First-principles data

formula	space group	case	functional	result	lab value
stannite CuZn2GaSe4	I-42m	-	r²SCAN	theoretical Kane energy of the transition across the least direct gap 2.46 eV	-
HgCd2O3	R-3m	-	HSE06	highest vibration at Γ, without the longitudinal shift, in HSE06 673 cm⁻¹; scattering efficiency of the strongest Raman line above 50 cm⁻¹ in HSE06 1521.8 10⁻⁹ per cm and steradian; scattering efficiency of all the Raman lines above 50 cm⁻¹, longitudinal ones aside, in HSE06 1948.7 10⁻⁹ per cm and steradian; share of the strongest Raman line in the spectrum's area, in HSE06 78 %; frequency of the strongest Raman line in HSE06 663 cm⁻¹	-
Fe7GaAl4 (10-14) surface	P-3m1	-	r²SCAN	surface energy 1.76 J/m2	-
Hg3TiS2F6	P-3m1	-	G₀W₀@r2SCAN	electrons' onset of fast impact ionisation by G0W0 7.68 eV; theoretical band gap by G0W0, as the ionisation rates use it 4.75 eV; holes' onset of fast impact ionisation by G0W0 6.2 eV; lifetime of electrons 15 eV above the conduction bottom by G0W0 1.07 fs	-
MgGeO3 ilmenite	-	-	HSE06, on the structure from r2SCAN, of the electrons alone, at long wavelengths	refractive index in HSE06 1.817; birefringence in HSE06 0.076	MgGeO3 (phase not stated): refractive index 1.755 (at 589 nm, middle principal value)
MgIn10O16	R3m	temperature: 300, mass of: In, mass: 27.0	Boltzmann equation in r2SCAN, with In's mass set to 27	mean lattice thermal conductivity at 300 K by the Boltzmann equation in r2SCAN, with one element's mass changed 9.92 W/(m K); lattice thermal conductivity in its best direction at 300 K by the Boltzmann equation in r2SCAN, with one element's mass changed 10.79 W/(m K); lattice thermal conductivity in its worst direction at 300 K by the Boltzmann equation in r2SCAN, with one element's mass changed 8.17 W/(m K); ratio of the best direction's lattice thermal conductivity to the worst's at 300 K by the Boltzmann equation in r2SCAN, with one element's mass changed 1.32; mean lattice thermal conductivity with one isotope of each element at 300 K by the Boltzmann equation in r2SCAN, with one element's mass changed 9.94 W/(m K); mean width of the phonons, as a share of their frequency, at 300 K by the Boltzmann equation in r2SCAN, with one element's mass changed 1.34 %	-
Cu3In2GaSe6	C2	-	r²SCAN	lattice thermal conductivity in its best direction at 300 K by the Boltzmann equation in r2SCAN 5.75 W/(m K)	-
Ta2Pt3Se8	Pbam	-	r²SCAN	lattice thermal conductivity along a at 300 K by the Boltzmann equation in r2SCAN 2.05 W/(m K); lattice thermal conductivity along b at 300 K by the Boltzmann equation in r2SCAN 1.52 W/(m K); lattice thermal conductivity along c at 300 K by the Boltzmann equation in r2SCAN 17.22 W/(m K); free path beyond which half of the heat is carried at 300 K by the Boltzmann equation in r2SCAN 54.2 nm; mean lattice thermal conductivity with one isotope of each element at 300 K by the Boltzmann equation in r2SCAN 7.06 W/(m K); share of the heat-carrying phonons' scattering that is by four-phonon collisions at 300 K by the Boltzmann equation in r2SCAN 7.3 %	-